[PBEsol] indium gallium aluminum antimonide (InGa₂AlSb₄) (Cm), pressurized to 3 GPa: lattice constant a = 14.34 Å, lattice constant b = 4.322 Å, lattice constant c = 7.470 Å, density = 5.596 g/cm³, mean distance to the nearest neighbour = 2.620 Å, shortest distance from In to its first shell of neighbours = 2.729 Å
[r²SCAN] gallium aluminum arsenide (GaAlAs₂) (Cm), +1% isotropic strain within the (001) plane: mean electron mass = 0.12 m_e